r²SCAN predicts that a Ga atom (bonded to 4 O; 3.75 Å from the defect) at an O vacancy holding one H (charge +1; as H on metal; the missing O was bonded to 2 In and 1 Ga; nearest metals Ga at 1.8 Å, In at 2.3 Å, In at 2.4 Å, Ga at 3.3 Å and Zn at 3.4 Å) in amorphous InGaZnO4 of low density (4.75 g/cm³) (remark: not checked against measurements; a learned potential made the glass; without the cell's charged background, about 0.2 eV higher per unit of positive charge; with the core hole its sign may differ) has an initial-state Ga 1s binding energy relative to the average for gallium in the defect-free film of 0.58 eV and an initial-state Ga 1s core-level shift (CLS) from the same atom's binding energy in the pristine structure of -0.01 eV.